Computed values

Task: estimate the r2SCAN+rVV10 result for SrCu2Sn2 (#12).
Answer: shear modulus 36 GPa and Young's modulus 91 GPa

Task: estimate the r2SCAN result for La3VSi6O18 (#1).
Answer: shear modulus 33 GPa and Young's modulus 86 GPa

Task: estimate the r2SCAN+rVV10 result for IrVSb4C6O6F26 (#1).
Answer: shear modulus 6 GPa and Young's modulus 15 GPa

Q: What does r2SCAN+rVV10 give for Eu2PdGe (#38)?
A: The shear modulus is 19 GPa and the Young's modulus is 51 GPa.

Task: estimate the r2SCAN+rVV10 result for MgPdF6 (R-3).
Answer: shear modulus 35 GPa and Young's modulus 84 GPa

Task: estimate the r2SCAN result for SmCu2Ge2 (#139).
Answer: shear modulus 62 GPa and Young's modulus 157 GPa

Q: What does r2SCAN give for YScS2 (R-3m)?
A: The shear modulus is 53 GPa and the Young's modulus is 135 GPa.

Q: What does PBEsol give for Co2Ni13 (#2)?
A: The shear modulus is 115 GPa and the Young's modulus is 297 GPa.